Computed values

| Crystal | Space group | System | Method | Band gap of the r2SCAN starting point for G0W0 [eV] |
|---|---|---|---|---|
| cubic copper chromium vanadium sulfide (CuCr4VS8) | F-43m | start: r²SCAN | DFT (r2SCAN) | 0.59 |
| monoclinic strontium bismuth iron oxide (Sr2BiFeO6) | C2/m | - | DFT (r2SCAN) | 0.53 |
| strontium vanadate fluorapatite (Sr5V3O12F) | - | - | derived from DFT (r2SCAN) | 4.54 |
| orthorhombic AgNO4Rb2 | Pmm2 | - | derived from DFT (r2SCAN) | 0.49 |